Q: What does r²SCAN give for diffusion of the pair of substitutional Cl and a vacancy on Si sites along the coincidence interface of tetragonal WSi2(110) with Ti-terminated TiN(111) (matched at 4:9 surface cells, rotated by 0.2°, TiN strained by 1.2% and 0.4%) (remark: this method missed its lab check; an idealized interface)?
A: The energy barrier to migration along [-111] is 4.14 eV, the migration activation energy in-plane, at right angles to [-111] is 4.14 eV, the lowest activation energy for migration along the boundary minus that in the bulk is 2.58 eV and the migration barrier in the easiest direction minus the bulk's, plus the segregation energy is 0.11 eV.

Q: What does GGA-PBEsol give for diffusion of the pair of substitutional Ta and a vacancy on Al sites along the Σ5 (210)[001] symmetric tilt grain boundary in L12 Al3Sc (remark: not checked against measurements)?
A: The energy barrier to migration along [001] is 0.85 eV, the energy barrier to migration along [1-20] is 1.33 eV, the lowest activation energy for migration along the boundary minus that in the bulk is -0.65 eV and the migration barrier in the easiest direction minus the bulk's, plus the segregation energy is -1.89 eV.

Q: What does PBEsol on r2SCAN geometries give for vacancy-assisted antimony migration in AuAl2 (purple plague) (space group Fm-3m) (substitutional on the Al site, paired with V_Al) (remark: not checked against measurements; activation energies built on it missed their lab check)?
A: The migration barrier in all three dimensions is 1.08 eV and the highest saddle-point energy for solute jumps, relative to the most stable solute–vacancy pair is 1.08 eV.

Task: estimate the optB86b-vdW on r2SCAN geometries result for vacancy-assisted bismuth migration in Hf (hafnium) (space group P6_3/mmc) (substitutional on the Hf site, paired with V_Hf) (remark: not checked against measurements).
Answer: barrier to migration parallel to the (001) plane 0.81 eV, upper limit on the migration energy for diffusion in all three dimensions 1.04 eV, highest saddle-point energy for solute jumps, relative to the most stable solute–vacancy pair 0.81 eV and binding energy of the solute–vacancy pair (positive values mean binding) 0.33 eV

Task: estimate the PBEsol on r2SCAN geometries result for vacancy-assisted lanthanum migration in Nb2N (diniobium nitride) (space group P-31m) (substitutional on the Nb site, paired with V_Nb) (remark: not checked against measurements; activation energies built on it missed their lab check).
Answer: barrier to migration parallel to the (001) plane 4.01 eV, upper limit on the migration energy for diffusion in all three dimensions 4.26 eV and highest saddle-point energy for solute jumps, relative to the most stable solute–vacancy pair 3.98 eV

Task: estimate the r²SCAN result for interstitial palladium (Pd_i) diffusion in W2N (ditungsten nitride) (space group I4_1/amd) (remark: not checked against measurements; the host's order may not be its lowest; the ideal crystal is unstable in this method; a lower, disordered structure isn't counted).
Answer: barrier to migration parallel to the (001) plane 2.15 eV, migration barrier in all three dimensions 2.29 eV and highest saddle-point energy along the Pd diffusion path relative to bulk Pd 7.78 eV

Q: What does r²SCAN give for diffusion of the pair of substitutional B and a vacancy on Si sites along the coincidence interface of Si-terminated NiSi2(111) with Ti-terminated TiN(111) (commensurate 7:12 interface supercell, rotated 10.9°, TiN strained -2.8%/-2.8%) (remark: this method missed its lab check; an idealized interface; a path might leave an antisite behind)?
A: The energy barrier to migration along [-101] is 1.81 eV, the energy barrier to migration along [1-21] is 1.81 eV, the lowest activation energy for migration along the boundary minus that in the bulk is 0.27 eV and the migration barrier in the easiest direction minus the bulk's, plus the segregation energy is -0.45 eV.

Task: estimate the r²SCAN result for vacancy-assisted gold migration in ZrC (zirconium carbide) (space group Fm-3m) (substitutional on the C site, paired with V_C) (remark: not checked against measurements; activation energies built on it missed their lab check).
Answer: migration barrier in all three dimensions 3.56 eV and highest saddle-point energy for solute jumps, relative to the most stable solute–vacancy pair 2.27 eV